Simulation summary

At the RPBE ΔSCF on r2SCAN+rVV10 geometries level, a surface Ir atom (bonded to 9 Ir, and to O of the adsorbate; 1.2 Å below the adsorbate-free surface's top heavy atom; one of 2 alike) beside intact adsorbed hexafluoroacetylacetone (enol) on Ir(111) with a quarter monolayer of O adsorbed at fcc hollows in a (2×2) pattern (at a coverage of 0.98/nm²) (remark: its lab check passed, but had no case like this; a bond of the surface opens) shows an Ir 4f7/2 BE (vs. EF, one-point calibration to experiment) of 60.51 eV and a binding energy offset of the iridium 4f7/2 photoemission peak from the substrate's own peak of -0.30 eV.